First-principles data

TeAsCl in C2/m was studied in rev-vdW-DF2, where its average volume per atom equals 26.7 Å3/atom.
Ni2CuAl in Pmmn was studied in DFT (PBEsol), where its mean density of states in a window of roughly ±0.2 eV centred on EF equals 0.417 states/eV per atom.
In3Al2P3Sb2 in Imm2 ([100] axis strained uniaxially by -0.5%) was studied in DFT (PBEsol), where its average volume per atom equals 26.6 Å3/atom.
Within HSE06+D3(BJ), AsSb5 in Cm (biaxially strained by -0.8% in the (001) plane) (remark: doubtful) is found to have a theoretical direct gap Eg,dir of 0.260 eV.